First-principles data

O_ads on Os(0001) covered with one monolayer of Rh by HSE06 (VASP, free layers: 2, layers: 4) => O chemisorption energy at 1/4 ML -1.59 eV, differential adsorption energy of oxygen on going from 1/4 to 1/2 monolayer -1.23 eV, Φ(1/4 ML) − Φ(clean) 0.62 eV
oxygen on +4%-strained Tc_ML/Pt(111) by PET-MAD (a learned potential) => O chemisorption energy at 1/4 ML -5.20 eV, differential adsorption energy of oxygen on going from 1/4 to 1/2 monolayer -4.53 eV, E_ads(O) from 1/2 to 1 ML -3.39 eV, frequency of the oxygen vibration normal to the surface at 1/4 ML coverage 402 cm^-1
O/Al/Mo/Al(111) by r²SCAN (VASP) => O chemisorption energy at 1/4 ML -4.18 eV, differential adsorption energy of oxygen on going from 1/4 to 1/2 monolayer -4.49 eV, E_ads(O) from 1/2 to 1 ML -5.53 eV
oxygen on +3.6%-strained Co_ML/Ni(111) by the mean of r²SCAN and BEEF-vdW => O chemisorption energy at 1/4 ML -2.85 eV, differential adsorption energy of oxygen on going from 1/4 to 1/2 monolayer -1.91 eV, E_ads(O) from 1/2 to 1 ML -1.37 eV, Φ(1/4 ML) − Φ(clean) 0.49 eV, frequency of the oxygen vibration normal to the surface at 1/4 ML coverage 452 cm^-1, ΔE_swap of the top two layers with O adsorbed 0.049 eV per atom